DFT results

## the reaction NH3* + O* → NH2* + OH* on Al-terminated γ-TiAl(110)
harmonic transition-state theory on RPBE//rev-vdW-DF2 results
remark: the surface itself rearranges
300 °C reverse rate constant per site at unit coverages, log10(k/s⁻¹): 7.1

## dissociation of BHN(C(CH3)(NCH3))(CH3)* into BN(C(CH3)(NCH3))(CH3)* and H* on Ru(10-15)
harmonic transition-state theory on optB88-vdW//rev-vdW-DF2 results
remark: the same calculation in rev-vdW-DF2 missed its lab check on barriers
300 °C reverse rate constant per site at unit coverages, log10(k/s⁻¹): 7.5

## surface dissociation step CN(ad) → C(ad) + N(ad) on Ti5Si3(0001), Si/Ti termination
harmonic transition-state theory on optB88-vdW//rev-vdW-DF2 results
remark: the same calculation in rev-vdW-DF2 missed its lab check on barriers; the program warned about an electronic state; a lower minimum than the products' lies just after the saddle
300 °C reverse rate constant per site at unit coverages, log10(k/s⁻¹): -12.4

## Mo(PF3)5* → Mo(PF3)4* + PF3* on Si-terminated tetragonal MoSi2(112)
harmonic transition-state theory on rev-vdW-DF2 results
remark: this method missed its lab check on barriers; the surface itself rearranges
300 °C reverse rate constant per site at unit coverages, log10(k/s⁻¹): 3.5

## decomposition of surface-bound CCCC to 2 surface-bound C2 fragments on aluminum/cobalt-terminated CoAl(110)
harmonic transition-state theory on RPBE//rev-vdW-DF2 results
remark: the program warned about an electronic state
300 °C reverse rate constant per site at unit coverages, log10(k/s⁻¹): 2.6

## Langmuir–Hinshelwood reaction between N2H4* and Cl* giving NH2NH* and HCl* on Mo/N-terminated beta-Mo2N(001)
harmonic transition-state theory on RPBE//rev-vdW-DF2 results
remark: no saddle, and the path may rise further
300 °C reverse rate constant per site at unit coverages, log10(k/s⁻¹): 12.4

## NbBr* → Nb* + Br* on Si-terminated NbSi2(10-12)
harmonic transition-state theory on r2SCAN+rVV10//rev-vdW-DF2 results
remark: the same calculation in rev-vdW-DF2 missed its lab check on barriers; the surface itself rearranges
300 °C reverse rate constant per site at unit coverages, log10(k/s⁻¹): 8.0

## the reaction CHOH* → HCO* + H* on Al-terminated Al3Ta(110)
harmonic transition-state theory on optB88-vdW//rev-vdW-DF2 results
remark: the same calculation in rev-vdW-DF2 missed its lab check on barriers; a lower minimum than the products' lies just after the saddle
300 °C reverse rate constant per site at unit coverages, log10(k/s⁻¹): 3.0

## reaction Al(EtCp)Cl* → Al(EtCp)* + Cl* on Al-terminated RuAl(100)
harmonic transition-state theory on rev-vdW-DF2 results
remark: this method missed its lab check on barriers; a lower minimum than the products' lies just after the saddle
300 °C reverse rate constant per site at unit coverages, log10(k/s⁻¹): 12.4

## reaction of adsorbed HCl with adsorbed O to form adsorbed OH and adsorbed Cl on rhodium (211)
harmonic transition-state theory on RPBE//rev-vdW-DF2 results
remark: a reactant or product has no intact minimum
300 °C reverse rate constant per site at unit coverages, log10(k/s⁻¹): -2.4

## *N2H4 → *NH2NH + *H on Mo(110) predosed with chlorine to 8.9 atoms nm⁻², 1.12 nm² of surface per periodic cell
harmonic transition-state theory on RPBE//rev-vdW-DF2 results
remark: the layer rearranges into a higher form than its reference, and a lower one may exist; the barrier may be too high, as the path starts above the reactants' lowest state
300 °C reverse rate constant per site at unit coverages, log10(k/s⁻¹): 1.2

## reaction Cu(cod)* → Cu(cyclo[CCH2CH2CHCHCH2CH2CH])* + H* on Al-terminated θ-CuAl2(001), cod: 1,5-cyclooctadiene
harmonic transition-state theory on rev-vdW-DF2 results
remark: this method missed its lab check on barriers; the surface itself rearranges
300 °C reverse rate constant per site at unit coverages, log10(k/s⁻¹): 6.4

## surface reaction SiHCl3(ads) → SiCl3(ads) + H(ads) on C49-TiSi2(021) with Si termination (lattice parameters a < c < b)
harmonic transition-state theory on RPBE//rev-vdW-DF2 results
300 °C reverse rate constant per site at unit coverages, log10(k/s⁻¹): 3.9
log10 of the reaction probability per incident gas molecule at 300 °C: -10.2

## surface dissociation step Al(CH3)3I* + * → Al(CH3)3* + I* on Al/Sc-terminated Al3Sc(111)
harmonic transition-state theory on optB88-vdW//rev-vdW-DF2 results
remark: the same calculation in rev-vdW-DF2 missed its lab check on barriers
300 °C reverse rate constant per site at unit coverages, log10(k/s⁻¹): 8.9

## reaction Al(dmap)Cl2* → AlCl2* + dmap* on Al/Ni-terminated NiAl(110), dmap: 1-dimethylamino-2-propoxide
harmonic transition-state theory on rev-vdW-DF2 results
remark: this method missed its lab check on barriers; DFT didn't follow the whole path
300 °C reverse rate constant per site at unit coverages, log10(k/s⁻¹): 8.7
log10 of the reaction probability per incident gas molecule at 300 °C: -0.8

## Zn(C2H5)Cl* → Zn(C2H5)* + Cl* on W(110)
harmonic transition-state theory on rev-vdW-DF2 results
remark: this method missed its lab check on barriers; no saddle, as the path falls straight to the products; a reactant or product has no intact minimum
300 °C reverse rate constant per site at unit coverages, log10(k/s⁻¹): 3.5